First-principles data

isolated W adatom at a close-packed step edge of Mo(110); transition-state theory on PBEsol with r2SCAN+rVV10's prefactor (remark: the same calculation in r2SCAN+rVV10 missed its lab check on barriers); single-path rate of terrace migration by hopping at 25 °C 0.40 s⁻¹; single-path rate of terrace migration by hopping at 100 °C 130 s⁻¹; single-path rate of terrace migration by hopping at 250 °C 100000 s⁻¹; single-path rate of terrace migration by hopping at 400 °C 4e+06 s⁻¹
single Cu adatom at an A-type step on Cu(111) with Ru in every other edge site; transition-state theory on RPBE with PBEsol's prefactor (remark: the same calculation in r2SCAN+rVV10 missed its lab check on barriers; the added element's arrangement is assumed; only a scale, as the barrier is under 3 kT); single-path rate of terrace migration by hopping at 100 °C 1.3e+11 s⁻¹; single-path rate of terrace migration by hopping at 250 °C 2.8e+11 s⁻¹; single-path rate of terrace migration by hopping at 400 °C 4.3e+11 s⁻¹
single Ir adatom at a B-type step on Ir(111) with 50% Si in the edge row, at every other site; transition-state theory on r2SCAN+rVV10 (remark: this method missed its lab check on barriers; the adatom is metastable, as it's lower once it enters or rearranges the surface; the added element's arrangement is assumed); single-path rate of terrace migration by hopping at 25 °C 2.1e+06 s⁻¹; single-path rate of terrace migration by hopping at 100 °C 3.6e+07 s⁻¹; single-path rate of terrace migration by hopping at 250 °C 9.1e+08 s⁻¹; single-path rate of terrace migration by hopping at 400 °C 5.5e+09 s⁻¹
single Rh adatom at a B-type step on Rh(111) with 50% Co in the edge row, at every other site; transition-state theory on RPBE with PBEsol's prefactor (remark: the same calculation in r2SCAN+rVV10 missed its lab check on barriers; the added element's arrangement is assumed; only a scale, as the barrier is under 3 kT); single-path rate of terrace migration by hopping at 400 °C 1.1e+11 s⁻¹
a single Al adatom at a B step (with a triangular microfacet), with In in every second site of its edge, of Al(111); transition-state theory on RPBE with r2SCAN+rVV10's prefactor (remark: the same calculation in r2SCAN+rVV10 missed its lab check on barriers; the adatom is metastable, as it's lower once it enters or rearranges the surface; the added element's arrangement is assumed; only a scale, as the barrier is under 3 kT); single-path rate of terrace migration by hopping at 25 °C 1.9e+11 s⁻¹; single-path rate of terrace migration by hopping at 100 °C 3.2e+11 s⁻¹; single-path rate of terrace migration by hopping at 250 °C 6e+11 s⁻¹; single-path rate of terrace migration by hopping at 400 °C 8.4e+11 s⁻¹
single Ru adatom at an In-decorated B step of Ru(0001) (triangular microfacet, In in every third edge site); transition-state theory on r2SCAN+rVV10 with PBEsol's prefactor (remark: this method missed its lab check on barriers; the adatom is metastable, as it's lower once it enters or rearranges the surface; the program warned about an electronic state; functionals disagree on its spin; the slab's magnetism may be an artefact; the added element's arrangement is assumed); single-path rate of terrace migration by hopping at 25 °C 60 s⁻¹; single-path rate of terrace migration by hopping at 100 °C 8700 s⁻¹; single-path rate of terrace migration by hopping at 250 °C 2.5e+06 s⁻¹; single-path rate of terrace migration by hopping at 400 °C 5.9e+07 s⁻¹